At the RPBE//rev-vdW-DF2 level, the reaction CH3OH* → CH3* + OH* on Mo(110) precovered with 10.7 F per nm² (1.12 nm² cell) (remark: the layer rearranges into a lower form than its reference; the layer has a lower arrangement that the search missed; counts from the reactant's rearranged layer; the top may be too high, as its layer is in a higher form than the reactant's) shows an activation barrier from the adsorbed reactant of 1.26 eV.
At the rev-vdW-DF2 level, Ru(10-11): cyclo[C(CH2CH3)CH2CH2CH2CH2CH]* → cyclo[C(CH2CH3)CH2CH2CH2CHCH]* + H* (remark: this method missed its lab check) shows an activation barrier from the adsorbed reactant of 0.11 eV and an energy of the transition state relative to the gas-phase reactant of -1.52 eV.
At the RPBE//rev-vdW-DF2 level, HCO* → CO* + H* on Rh(111) shows an activation barrier from the adsorbed reactant of 0.35 eV.